r2SCAN run on LiCdTi2Al2Ga2 (Fmm2) finished: mean distance from Li to its 12 nearest neighbours = 2.814 Å